DFT results

[SG4] orthorhombic Sn2AuPd8 (#71), (001) surface plane, 6.0-Å-thick slab: calculated band gap Eg = 0.00 eV
[r2SCAN] rhombohedral V2TaTiO6 (#146): unit-cell edge length a = 5.130 angstrom, unit cell dimension c = 14.23 angstrom
[HSE06] Mg2NiAg (Fm-3m), (110) surface, 11.1 Å film: calculated band gap Eg = 0.00 eV
[PBEsol+DMFT] orthorhombic Ni5Fe (#65), (010) surface plane, 15.6-Å-thick slab: maximum long-time d-shell magnetic moment in the paramagnetic phase = 2.486 μ_B, largest instantaneous d-electron local moment = 2.723 μ_B
[HISS] O3-NaTiS2 (R-3m), neutral Ti vacancy, 28-atom cell: near-Fermi-level density of states (DOS, window half-width ≈ 0.4 eV) = 0.268 states/eV per atom
[r2SCAN] L12 InNi3 (remark: doubtful: the average over energy may be far from the value at the Fermi level itself, and can even change the other way): spin polarization around the Fermi energy = -50.84 %
[BEEF-vdW] rhombohedral Co7Ti4Ge3Si3 (#160), nickel substitutional on cobalt (12-fold site), 1-in-14 replacement: near-Fermi-level density of states (DOS, window half-width ≈ 0.4 eV) = 0.773 states/eV per atom
[HSE06] rhombohedral MnZnCa3O6 (#167), magnesium substitutional on zinc, 1-in-4 replacement (remark: not the ground state): calculated largest energy gap near the Fermi level = 4.261 eV, calculated highest occupied to lowest unoccupied eigenvalue gap = 4.261 eV, total magnetic moment per cell = 12 μ_B, largest atomic spin magnetic moment = 2.739 μ_B
[r2SCAN] Li2AgMnCl6 (P1), neutral Ag-on-Li antisite (site 2 of 2), 30-atom cell: total magnetic moment per cell = 12 μ_B, largest atomic spin magnetic moment = 3.903 μ_B
[LDA] orthorhombic ordered AlP0.5As0.5 (#29), (100) surface plane, 13.6-Å-thick slab (remark: doubtful: it includes the strain energy of another functional's geometry): surface energy = 0.78 J m⁻²
[PBEsol] rhombohedral AlZnBa2 (#160), indium substitutional on aluminum, 1-in-7 replacement: near-Fermi-level density of states (DOS, window half-width ≈ 0.4 eV) = 1.125 states/eV per atom
[r2SCAN] cubic NiIrY2 (#225): unit-cell edge length a = 6.791 angstrom